First-principles data

Formula	Symmetry	System	Functional	γ_surf [J/m2]
Cr5Se8(31-2)	#12	-	r2SCAN meta-GGA	0.54
Ca5Hg3(103)	#140	-	r2SCAN meta-GGA	0.63
Ta5Re3(321)	#229	-	r2SCAN meta-GGA	3.51
Sc2Mg2Zn	I4/mmm	(001) surface	r²SCAN+rVV10	0.87
La3Mg7Tl4(20-1)	#12	-	r2SCAN meta-GGA	0.85
Tl2HgSnS4(110)	#121	-	r²SCAN+rVV10	0.28
Nb2V3Si4(100)	#14	-	r2SCAN meta-GGA	2.10
Rb4P2Se9(010)	#15	-	r²SCAN+rVV10	0.22
AlB2-type TaB2(10-11)	-	-	r2SCAN meta-GGA	1.51
LuAgTe2(10-11)	#156	-	r2SCAN meta-GGA	0.33
Hf5NbN6(10-1)	#12	-	r2SCAN meta-GGA	1.61
BaPdCd2(130)	#63	-	r2SCAN meta-GGA	0.67